Simulation summary

Compound  Symmetry  experiment  Theory  Result
YAlO3  Pnma  thermal conductivity = 11 W/(m K) (orthorhombic, single crystal, 300 K, undoped)  Boltzmann equation in r²SCAN  share of the lattice thermal conductivity that is tunnelling between modes at 300 K by the Boltzmann equation in r2SCAN 5.36 %; ratio of the best direction's lattice thermal conductivity to the worst's at 300 K by the Boltzmann equation in r2SCAN 1.26; lattice thermal conductivity in its worst direction at 300 K by the Boltzmann equation in r2SCAN 9.74 W/(m K); mean width of the phonons, as a share of their frequency, at 300 K by the Boltzmann equation in r2SCAN 1.53 %; mean lattice thermal conductivity in r2SCAN at 300 K 11.29 W/(m K)
AlV  No. 123  -  r²SCAN  volume 14.8 Å³ per atom
GaMg3Ni2  No. 227  -  r²SCAN  density 4.65 g/cm³; energy above competing phases -38 meV/atom; cohesive energy 3.18 eV/atom; states at Fermi level 0.42 per eV per atom
Sc2IrIn  Fm-3m  -  r²SCAN  energy of formation -0.73 eV per atom